Within DD-PBE0 on HSE06 geometries, phosphorus substituting for silicon next to titanium substituting for silicon in 4H-SiC (4H polytype, charge 0, spin 1/2, on the quasi-cubic site of Si and the quasi-cubic site of Si, about C1 symmetry, nucleus: Si with 4 C at 1.84 to 1.90 Å, 3.19 Å from the atom with the most spin) is found to have a net unpaired spin inside the atomic Voronoi polyhedron of 0.011 electrons.
Within DFT-HSE06, cobalt substituting for hafnium in ordered Hf₀.₅Zr₀.₅O₂ (Pc) (polar orthorhombic phase, Hf and Zr in alternate (001) planes, charge 0, spin 5/2, about C1 symmetry, nucleus: Zr with 7 O at 2.05 to 2.29 Å, 3.65 Å from the atom with the most spin) (remark: a lower, rearranged state exists) is found to have a net unpaired spin inside the atomic Voronoi polyhedron of 0.007 electrons, a s-orbital spin population in the atom's PAW sphere of 0.002 electrons, an integrated p spin density inside the atomic PAW sphere of 0.001 electrons and a d-projected spin magnetization within the atom's PAW sphere of 0.004 electrons.
La on Hf's site next to Sc on Hf's site in monoclinic HfO2 (P21/c) (charge -1, spin 1/2, about C1 symmetry, nucleus: Hf with 7 O at 2.01 to 2.32 Å, 2.07 Å from the atom with the most spin) was studied in r2SCAN on HSE06 geometries (remark: this charge is never the stable one), where its net unpaired spin inside the atomic Voronoi polyhedron equals -0.014 electrons.
Within r2SCAN on HSE06 geometries, gold at a substitutional site next to sulfur at a substitutional site in Si-I (charge 0, spin 1/2, about Cs symmetry, nucleus: Si with 4 Si at 2.36 to 2.37 Å, 3.8 Å from the atom with the most spin, mean of 2 alike) is found to have a net unpaired spin inside the atomic Voronoi polyhedron of 0.042 electrons.
An iridium interstitial in beta-Si₃N₄ (P6₃/m) (charge -2, spin 1/2, about C3h symmetry, nucleus: Si with 4 N at 1.78 to 1.86 Å and 1 Ir at 2.45 Å, 2.45 Å from the atom with the most spin, mean of 3 alike) was studied in PBEsol on HSE06 geometries (remark: this charge is never the stable one), where its net unpaired spin inside the atomic Voronoi polyhedron equals 0.034 electrons.